{"compound": "wurtzite AlN", "space_group": "P63mc", "system": "Ti_Al–Si_Al complex, charge +1, spin 1/2, about C1 symmetry, nucleus: Al with 4 N at 1.88 to 1.90 Å, 3.02 Å from the atom with the most spin", "method": "hybrid DFT (HSE06)", "remark": "the sign means little, as η is near 1", "quadrupole coupling constant CQ(²⁷Al) [MHz]": 2.56, "electric field gradient asymmetry parameter": 0.98}
{"compound": "theta-Al2O3", "system": "H_i–V_Al complex, charge +1, spin 3/2, on the Al site with 4 O at a mean 1.77 Å, about Cs symmetry, nucleus: Al with 4 O at 1.75 to 1.80 Å, 3.38 Å from the atom with the most spin, mean of 2 alike", "method": "PBEsol on HSE06 geometries", "quadrupole coupling constant CQ(²⁷Al) [MHz]": -8.08, "N↑ − N↓ in the atom's Voronoi cell [electrons]": -0.001}